Calculated properties

| crystal | system | theory | remark | BE(Si 2p3/2) relative to E_vac of the surface prior to adsorption (single-line experimental calibration) [eV] | Si 2p3/2 chemical shift referenced to the substrate's own Si 2p3/2 line [eV] |
|---|---|---|---|---|---|
| bare Si(100) p(2×2) surface with tilted dimers | Si atom (bonded to 3 H and N) of intact adsorbed SiH3(NiPr2), coverage 0.85 × 10¹⁴ cm⁻² | HSE06 ΔSCF on r²SCAN+rVV10 geometries | its lab check passed, but had no case like this; at best metastable, as a reacted form is lower | 106.51 | 2.22 |
| α-cristobalite SiO2(101) with 4.9 single silanols per nm² | Si atom (in C6H15O3Si; bonded to 3 O, and to O of the surface) of the adsorbed product of the step O-H* + Si(OEt)4 → O-Si(OEt)3* + EtOH, coverage 0.61 per nm² | HSE06 ΔSCF on r²SCAN+rVV10 geometries | its lab check passed, but had no case like this; the product may have lower forms | 108.32 | -0.37 |